Calculated properties

With one-shot HSE06 on r²SCAN+rVV10 orbitals and geometries, we obtain for a free-standing (110) film of 8 cation layers cut from polar orthorhombic (Pca21) Hf0.5Zr0.5O2 (polar axis c, Hf and Zr in alternate planes, at -1.5% biaxial strain, bare) (remark: not checked against measurements; the k-mesh can miss a band edge) an electron affinity from the bulk CBM, averaged over both surfaces of 1.03 eV.
Calculations on one cesium atom on a suspended hexagonal BN single layer containing a double vacancy with rev-vdW-DF2 on r²SCAN+rVV10 geometries (remark: the same calculation in r2SCAN+rVV10 missed its lab check) yield a maximum binding energy over all sites, relative to the free atom (positive = bound) of 3.78 eV, an energy at the penetration transition state, referenced to the free atom of 1.82 eV, an energy change from an adatom on the pristine sheet to the most stable site of -3.48 eV and an ETS for penetration vs. adatom on the pristine sheet of 2.12 eV.
Calculations on the reactant-side complex (gas-phase protolysis, HfI4 + CH3OH → Hf(CH3O)I3 + HI) (multiplicity = 1) with ωB97X-D3(BJ) yield an entropy difference ΔS vs. free reactants (298 K, 1 bar) of -137.5 J/(mol K) and a sum of Hirshfeld charges on the atoms of the first reactant of -0.21 e.
Calculations on the gas-phase ion-pair formation e⁻ + GeCl3(SMe) → GeCl2(SMe)⁺ + Cl⁻ + e⁻ with PBE0-D3(BJ)//ωB97X-D3(BJ) (remark: not checked against measurements) yield a thermochemical onset at 0 K of 7.86 eV.
Calculations on P on B's site in cubic BAs [F-43m] (charge +2) with DFT-r2SCAN yield a shortest P–As distance around P (×4) of 2.29 Å and a longitudinal force constant ΦL(P–As) for the 4 As atoms nearest to P of 8.7 eV/Å².
With DFT-HSE06, we obtain for Mo-substitutional Zn in freestanding ML 2H-MoSe2 (remark: such values missed their lab check) a (+1/0) thermodynamic transition level above the valence band edge of 0.12 eV, a (+1/0) thermodynamic transition level below the conduction band edge of 1.86 eV, a defect level ε(+1/0) with respect to the vacuum level of -5.61 eV, a (0/-1) thermodynamic transition level above the valence band edge of 0.88 eV, a (0/-1) thermodynamic transition level below the conduction band edge of 1.09 eV and a defect level ε(0/-1) with respect to the vacuum level of -4.84 eV.
With DFT-PBEsol, we obtain for I on As's site in zinc-blende GaAs [F-43m] (charge +2) an isotropic on-site force constant of I of 4.0 eV/Å².
With ωB97M-V//r²SCAN+rVV10, we obtain for the reaction O-SiH(NMe2)2* + N2O → O-Si(NMe2)2(OH)* + N2 (oxidant's insertion; following O-H* + SiH(NMe2)3 → O-SiH(NMe2)2* + HNMe2; the grafted Si is bonded to one O of the surface) on hydroxylated α-cristobalite SiO2(101) with 4.9 single silanols per nm² (1.63 nm² slab cell) (remark: not checked against measurements) an activation energy from the adsorbed state of 2.29 eV, an energy of the transition state above the separated reactants of 1.93 eV, an Ea,rev (from adsorbed products) of 6.72 eV and a ΔE‡_overall, largest rise from any state to a subsequent one, desorption step included of 2.29 eV.
Calculations on Be-alloyed rock-salt MgO containing 4 Be in place of Mg per 16 formula units (one quasi-random cell, (001) film clamped to the lattice of VN, space group P1, pseudocubic axes a ≤ b, single domain at 0 K and fixed strain) with r²SCAN+rVV10 with PBEsol's Born charges and ε∞ (remark: this method missed its lab check; r2SCAN+rVV10 misses the rise in permittivity seen in real (Be,Mg)O films) yield a lowest principal static k-value of 8.00, an intermediate principal component of the diagonalized static dielectric tensor of 9.06 and a static dielectric constant εs (largest principal component) of 11.9.
Calculations on an O atom (neighbours Ga at 1.86 Å (which has 4 O), Zn at 2.05 Å (4 O), In at 2.18 Å (6 O), In at 2.36 Å (6 O); 2.58 Å from the defect) at an O vacancy (charge 0; the missing O was bonded to 1 In, 2 Ga and 1 Zn; nearest metals In at 1.2 Å, Ga at 1.7 Å, Ga at 2.3 Å, Zn at 2.6 Å and In at 3.6 Å) in amorphous InGaZnO4 (cooled at 270 K/ps) with LAK on r²SCAN geometries (remark: such values missed their lab check; a learned potential made the glass) yield a ¹⁷O quadrupolar coupling constant C_Q of 1.79 MHz and a quadrupole asymmetry parameter η of 0.59.
Calculations on the gas-phase reaction Si(NMe2)4 + H2S → Si(NMe2)3(SH) + HNMe2 with ωB97M-V//PBE0-D3(BJ) (remark: not checked against measurements) yield a heat of reaction at 298 K (ΔH, negative if exothermic) of 7.0 kJ mol⁻¹, a reaction free energy at 298 K and 1 bar of -5 kJ mol⁻¹, a reaction free energy at 500 K and 1 bar of -13 kJ mol⁻¹ and a reaction free energy at 700 K and 1 bar of -22 kJ mol⁻¹.
Calculations on the band of the rock of CH3 bonded to N (the highest in wavenumber of 3 such; 2 modes per cell) at the reacting site after the step Si-H* + HfCp(NMe2)3 → Si-Hf(C5H5)(NMe2)2* + HNMe2 on H-terminated Si(100)-(2×1) (one H per dimer atom) (lateral cell size 1.2 nm²) with DFT-PBEsol (remark: not checked against measurements; the product may have lower forms; rough, from few k-points) yield a per-cell infrared absorption intensity summed over x and y in the surface plane of 84 km/mol.
Calculations on one impact of a neutral 15 eV He atom on pristine W(100) (normal incidence, impact parameters 1.21 and 1.58 Å to two top-layer W atoms, slab at 0 K, depth measured from the topmost host atom, positive inward) with r²SCAN molecular dynamics (remark: one trajectory, not a mean) yield an E_kin,proj(t = 18.2 fs) of 5.22 eV, an E_kin,proj(t = 22.2 fs) of 0.96 eV, an E_kin,proj(t = 28.8 fs) of 4.31 eV, an E_kin,proj(t = 38.3 fs) of 6.75 eV, an E_kin,proj(t = 44.7 fs) of 9.88 eV and an E_kin,proj(t = 50.6 fs) of 10.52 eV.
Calculations on the dissociative (e,2e) reaction of gas-phase CF2Br leading to neutral CFBr and the F⁺ ion with B2GP-PLYP-D3(BJ)//ωB97X-D3(BJ) (remark: not checked against measurements) yield a thermochemical onset at 0 K of 21.42 eV.
With DFT-r2SCAN, we obtain for an O atom (bonded to 3 In; to 4 In without the defect; 2.84 Å from the defect) at an O vacancy holding one H (charge +1; as H on metal; the missing O was bonded to 3 In and 1 Ga; nearest metals In at 2.0 Å, Ga at 2.0 Å, In at 2.7 Å, In at 3.3 Å and Ga at 3.6 Å) in amorphous In-Ga-Zn oxide (In:Ga:Zn = 2:1:1) (remark: such values missed their lab check; a learned potential made the glass) a ¹⁷O quadrupolar coupling constant C_Q of 4.93 MHz and a quadrupole asymmetry parameter η of 0.37.
With r²SCAN+rVV10, we obtain for MoO2Cl2 adsorbed on a full inhibitor layer of tris(dimethylamino)(methyl)silane (bound by SiMe(NMe2)3 + H* → SiC5H15N2* + C2H7N; 1.8 per nm²), less one molecule per cell, on amorphous Al2O3 with 7.2×10¹⁴ OH/cm² (lateral cell area: 1.11 nm²) (remark: one patch of a glass that a learned potential made; the slab has a lower form) a shortest adsorbate–surface Mo–O distance (Mo of the adsorbate, O of the surface) of 2.19 Å, a shortest adsorbate–surface O–Al distance (O of the adsorbate, Al of the surface) of 1.98 Å, a Δz of the precursor's Mo from the undisturbed layer's top heavy atom, positive above it of -1.8 Å and a Bader charge of the adsorbate of -0.22 e.